Compound	Symmetry	System	Theory	Remark	Result
(110)-oriented Ti2Fe surface	No. 139	12.5 Å thick	HSE12	-	work function 4.22 eV
Ba2NiPtO6	No. 156	-	evGW0@r²SCAN	-	computed band gap 3.05 eV
(110)-oriented Hf3TiIn surface	No. 63	8.1 Å thick	vdW-DF3-opt2	-	work function 4.10 eV
(100)-oriented Li4CuNCl2 surface	No. 71	5.4 Å thick	DFT (r2SCAN)	-	mean distance to the nearest neighbour 2.053 Å; distance between the film's outermost nuclei 3.614 Å; shortest distance between two atoms 1.776 Å
Ti4CoBi2	No. 15	neutral Bi vacancy defect (VBi), 28-atom simulation cell, with respect to the elemental phases	DFT (r2SCAN)	-	formation energy 3.03 eV
BaO2	Cmce	F substituting for O (site 1 of 2), 1 in 16	DFT (r2SCAN)	-	net spin moment of the cell 1 μB; largest spin moment on one atom 0.305 μB
Mg3PdCu	No. 63	-	DFT (PBEsol)	-	formation energy -0.31 eV/atom
(010)-oriented RbBeCl3 surface	No. 36	6.9 Å thick	DFT-LDA	doubtful: it includes the strain energy of another functional's geometry	surface energy 0.23 J/m2
Rb2AgBr3	Pnma	Hg substituting for Ag, 1 in 8	r²SCAN+rVV10	doubtful: a missing or small moment may come from starting with too little spin, or none	computed widest gap near the Fermi level 1.496 eV; computed gap between filled and empty levels 0.000 eV
Ti2Co3Al	No. 65	Ta on the Ti site (TaTi), 1/8 substitution	vdW-DF-C09	doubtful: it includes the strain energy of another functional's geometry	substitution energy 0.81 eV
Sc6PtSe2	P-62m	-	DFT (PBEsol)	-	elastic constant C33 127.7 GPa; elastic constant C44 61.88 GPa; Poisson's ratio (Hill average) 0.305; longitudinal speed of sound in a polycrystal 4.883 km/s; transverse speed of sound in a polycrystal 2.584 km/s; elastic Debye temperature 319.4 K
Ba3Y2MoO9	No. 164	neutral O vacancy defect (VO) (6-fold site), 30-atom simulation cell, with respect to the elemental phases	TM	doubtful: it includes the strain energy of another functional's geometry	formation energy 5.11 eV
Mn3Al10	No. 194	Ni on the Al site (NiAl) (12-fold site), 1/20 substitution	PET-OMat-S (machine-learned potential)	-	substitution energy -0.14 eV
TiTa2Ru4Al	-	(110)-cut slab, ~9 Å thick, outermost Al replaced by Ir	HISS	-	density of states within about 0.2 eV of the Fermi level 0.431 states/eV per atom
Cu4Mg2SiGeSe3S5	No. 8	-	DFT (r2SCAN)	-	volume 20.0 Å³/atom
Ba2PbF6	Immm	(100) surface, 8.6 Å film	DFT (r2SCAN)	-	electron affinity 0.45 eV
La3NiBi	No. 166	-	DFT (r2SCAN)	-	lattice constant a 7.669 Å; lattice constant c 9.409 Å; density 7.114 g/cm³; mean distance to the nearest neighbour 2.937 Å; mean distance from Ni to its 6 nearest neighbours 2.713 Å
LaNiRuGe2	No. 119	neutral Ge-on-Ru antisite (GeRu), 25-atom simulation cell, with respect to the elemental phases	PET-OMAD-S (machine-learned potential)	-	formation energy 0.60 eV
Hf7C3	No. 166	Ta on the Hf site (TaHf) (site 4 of 4), 1/28 substitution	DFT (PBEsol)	-	density of states within about 0.4 eV of the Fermi level 0.597 states/eV per atom
MgPd2Cu	No. 123	neutral interstitial B (B_i), 32-atom simulation cell, with respect to the elemental phases	BEEF-vdW	doubtful: it includes the strain energy of another functional's geometry	formation energy 0.83 eV
NbRhPtZn	No. 119	neutral Zn-on-Pt antisite (ZnPt), 32-atom simulation cell, with respect to the elemental phases	hybrid DFT (HSE06)	doubtful: it includes the strain energy of another functional's geometry	formation energy 1.93 eV
HfPdIn	No. 157	Pb on the In site (PbIn), 1/9 substitution	PET-MAD-S 1.6 (machine-learned potential)	-	substitution energy 0.73 eV
Mn3IrRhSe8	No. 8	-	DFT (r2SCAN)	not the ground state	density 6.357 g/cm³; mean distance to the nearest neighbour 2.506 Å; lattice constant a 12.63 Å; lattice constant b 7.313 Å; lattice constant c 6.540 Å; β of the conventional cell 109.2 °
ZrVTe4	-	neutral Zr vacancy defect (Va_Zr) in a sheet, 36-atom supercell	GAM	-	density of states within about 0.4 eV of the Fermi level 0.652 states/eV per atom; spin polarisation near the Fermi level 47.16 %; net spin moment of the cell 8.476 μB; largest spin moment on one atom 1.882 μB
TiCoPtAl	No. 160	neutral Ti vacancy defect (VTi), 32-atom simulation cell, with respect to the elemental phases	hybrid DFT (HSE06)	doubtful: it includes the strain energy of another functional's geometry	formation energy 4.33 eV
Ni9Ga3BC2	No. 164	-	DFT (PBEsol)	-	volume 10.5 Å³/atom
(110)-oriented MnFe2Co surface	No. 25	10.2 Å thick	DFT (r2SCAN)	-	surface energy 2.40 J/m2
IrAgBi2O8	No. 10	neutral O vacancy defect (VO) (site 2 of 3), 24-atom supercell	vdW-DF2	-	density of states within about 0.4 eV of the Fermi level 0.525 states/eV per atom
HfZr2S3Se3	-	As on the S site (AsS) in a sheet, 1/12 substitution	r²SCAN+D3(BJ)	doubtful	work function 6.31 eV
(100)-oriented ZrTiSn surface	No. 139	7.9 Å thick	DFT (r2SCAN)	doubtful	largest spin moment on one atom 1.554 μB
Sr4Zn2AlSi5	P-6m2	neutral Sr interstitial, 36-atom cell, from the pure elements	r²SCAN+D4	-	formation energy 2.48 eV
CdZnSe2	No. 122	neutral Cd-on-Zn antisite (CdZn), 32-atom simulation cell, with respect to the elemental phases	DFT (PBEsol)	-	formation energy 0.28 eV